| Compound | Symmetry | System | Functional | Remark | Result | measured |
|---|---|---|---|---|---|---|
| GaAl2BAs4 | P-42m | (001) plane strained biaxially by +2.4% | DFT (PBEsol) | doubtful: the gap is so narrow that the bands may be inverted | orientationally averaged effective hole mass (harmonic average) 0.143 mₑ | - |
| Ru2TaTi | Fm-3m | under 3 GPa | r2SCAN meta-GGA | - | lowest ω_opt(Γ) (< 0 if imaginary) 169.8 cm⁻¹ | - |
| NbFePb2O6 | Amm2 | - | DFT (PBEsol) | doubtful: it includes the strain energy of another functional's geometry | formation energy -1.73 eV atom⁻¹ | - |
| MoSeTe | - | ultrathin sheet, strained +3% along both in-plane axes | DFT (PBEsol) | - | strain energy per atom 21.44 meV atom⁻¹; average in-plane stress (tensile positive) 3.358 N/m | - |
| TaScO4 | I-4m2 | - | DFT-LDA | - | elastic stiffness coefficient c13 132.0 GPa; elastic stiffness coefficient c33 196.8 GPa; elastic stiffness coefficient c44 31.34 GPa; polycrystalline Poisson's ratio ν (Hill average) 0.363; aggregate compressional wave velocity V_P 6.484 km/s; v_t (polycrystal) 3.005 km/s | - |
| B6N5P | P-6m2 | - | HSE06@PBE | - | calculated minimum direct energy gap 0.679 eV | - |
| cubic LaFeO3 | Pm-3m | at 5 GPa | PW91 | doubtful | maximum atom-resolved spin moment 2.358 Bohr magnetons | LaFeO3 (Pnma) at ambient pressure: ordered moment = 4.6 μB (for Fe) |
| LiNiLa2Sb4 | P-4m2 | - | PET-OMat-S (machine-learned potential) | - | Voigt–Reuss–Hill shear modulus 29.15 GPa; Hill-averaged Young's modulus 75.40 GPa; elastic stiffness coefficient c11 107.6 GPa; elastic stiffness coefficient c12 40.10 GPa; elastic stiffness coefficient c13 47.50 GPa; elastic stiffness coefficient c33 70.38 GPa | - |